Calculated properties

| compound | space group | system | functional | remark | result |
|---|---|---|---|---|---|
| SbAs3Te6 | P21/m | (10-1) surface | r2SCAN+rVV10 | - | surface energy σ 0.27 J/m2 |
| DyCoSn2 | P4/nmm | - | r2SCAN+rVV10 | - | bulk modulus 84 GPa |
| (0 0 1) Tb2Co2Al surface | Immm | - | r²SCAN | on (001), next to Co and Tb | N2 dissociation barrier relative to the adsorbed molecule at the r2SCAN level 0.15 eV; DFT-r2SCAN energy of side-by-side N2 dissociation products -2.47 eV |
| Ruddlesden–Popper Ba3Sn2O7 | - | neutral oxygen vacancy (V_O) | r²SCAN | - | change in net spin moment caused by a single vacancy 0.00 μB |
| EuIrGa3 | Pm-3m | - | r²SCAN | - | shear elastic modulus 65 GPa; Young's modulus 162 GPa |
| ScSbS3 | Pnma | - | HSE | - | theoretical electronic band gap 2.12 eV |
| In5AsP4 | I-4 | - | HSE | - | theoretical electronic band gap 1.21 eV |
| moganite (silicon dioxide) | C2/c | selenium interstitial defect (Se_i) | r2SCAN, against HSE06's band edges | - | defect donor level below the conduction band edge 4.81 eV; acceptor energy level EA measured from the top of the valence band 5.09 eV; deepest defect level measured from the nearest band edge 2.97 eV |